Computed values

## the gas-phase ligand exchange IrF6 + Al(N(CH3)2)3 → Ir(N(CH3)2)F5 + Al(N(CH3)2)2F
ωB97X-D3(BJ) results
r(Ir–F) of the reacting bond in the first reactant: 1.83 angstrom
MBO(Ir–F) for the reacting bond in the first reactant: 0.96
atomic charge of Ir in the first reactant from Hirshfeld population analysis: 0.87 e
internuclear distance of the reacting Al–N bond in the second reactant: 1.78 angstrom
Mayer bond index for the Al-N bond that reacts in the second reactant: 1.11
Hirshfeld charge of the aluminum atom in the second reactant: 0.58 e